Compound  Symmetry  System  Method  Remark  Isotropic component of the ¹⁷⁷Hf hyperfine tensor [MHz]  ¹⁷⁷Hf dipolar HFC A_dip (A∥ = A_iso + 2A_dip) [MHz]
polar orthorhombic hafnia  No. 29  Sr–Ta defect pair (SrHf–TaHf), charge -2, spin 1/2, about C1 symmetry, nucleus: Hf with 7 O at 2.04 to 2.26 Å, 3.46 Å from the atom with the most spin  r²SCAN on HSE06 geometries  hardly checked against measurements for such a metal; the electron may be partly the host's own; the isotropic part lacks core polarization  8.67  0.33